r2SCAN+rVV10 with HSE06 band edges gives Cu$_2$WS$_4$(001) covered by cubic PbTiO$_3$(100) a valence offset (film less substrate) of 0.65 eV and a conduction offset (film less substrate) of 1.06 eV. r2SCAN+rVV10 with HSE06 band edges gives InGaAs$_2$(001) [zincblende (100)] covered by KAuO$_2$(010) a valence offset (film less substrate) of -2.38 eV and a conduction offset (film less substrate) of -0.04 eV. HSE06 gives AlSb(110) covered by cubic CdSe(110) a valence offset (film less substrate) of -1.24 eV. r2SCAN+rVV10 with HSE06 band edges gives Fm-3m MgO(100) on Cmc21 BaZnF4(010) a valence offset (film less substrate) of 3.18 eV and a conduction offset (film less substrate) of 2.71 eV.